Calculated properties

A 2D sheet of MoWS4 (Pmma) (1-layer slab) was studied in PET-OMat-S+D3(BJ) (machine-learned potential), where its energy of formation equals -0.89 eV/atom. Within r2SCAN, Y3Sb2As (Immm) (remark: doubtful: it includes the strain energy of another functional's geometry) is found to have an energy of formation of -1.53 eV/atom. Within PET-OMAD-S (machine-learned potential), AlSc2 (P63/mmc) is found to have an energy of formation of -0.35 eV/atom. AgGaTe2 (I-42d) was studied in WC, where its energy of formation equals -0.16 eV/atom. In experiments on it, the formation enthalpy is -119.6 kJ/mol (298 K, EMF).